Calculated properties

Compound; Space group; Case; Theory; Density of states within about 0.4 eV of the Fermi level [states/eV per atom]
CaScZn₄; #216; Hf(Sc), 1 of 4 replaced; DFT (PBEsol); 0.585